PBEsol gives GaIn<sub>2</sub>Sc<sub>3</sub>N<sub>6</sub> (Amm2) an electron effective mass m* of 0.33 m_0. r²SCAN+D3(BJ) gives Cs₂ZnCl₂Br₂ (I4/mmm, no. 139) an electron effective mass m* of 0.51 m_0. TM predicts that Cd<sub>3</sub>BeSTe<sub>3</sub> (R3m) has an electron effective mass m* of 0.13 m_0. PBEsol gives CdBeGeSO<sub>3</sub> (P1) an electron effective mass m* of 0.28 m_0.